{"compound": "hexagonal WPd₃", "space_group": "P6₃/mmc, no. 194", "method": "r2SCAN", "E_form [eV/atom]": 0.06}